DFT results

r2SCAN+rVV10 predicts that polar orthorhombic (Pca21) HfO2 with Se on 6.25% of the anion sites (stress-free, Hf32O60Se4 cell) has an average volume per cation of 34.64 Å3 and a mean anion polar displacement (fluorite reference) of 0.372 Å.
DD-PBE0 predicts that a-InGaZnO4 with interstitial H (168-atom sample no. 6, Fermi level at the conduction band minimum, against ½H2) (remark: a learned potential made the glass; not checked against measurements) has an E_f at the most stable site (q = +1) of -0.64 eV, a formation energy at the most stable site in charge state -1 (hydride only at charge -1) of 0.47 eV and a minimum formation energy across sites in the -1 charge state (O–H configuration with two electrons trapped nearby) of 0.15 eV.